DFT results

crystal	space group	theory	magnetic moment [μB per atom]
CoGa3	P42/mnm	LDA	0.0